ZnTeO$_4$ (P2/c), (010) plane strained biaxially by +3.6%; HSE; lowest zone-center optical phonon frequency (negative if imaginary): 97.49 1/cm
TaHf$_3$N (Pm$\bar{3}$m); GGA-PBEsol; lowest zone-center optical phonon frequency (negative if imaginary): 120.6 1/cm
La4Si3GeO14 (Pm); GGA-PBEsol; lowest zone-center optical phonon frequency (negative if imaginary): 61.46 1/cm; ⟨ε$_∞$⟩: 3.447; zero-frequency electronic refractive index (directional average): 1.857
RuNi$_3$Mn$_2$Sc$_2$ (Fmmm); HSE; lowest zone-center optical phonon frequency (negative if imaginary): 105.3 1/cm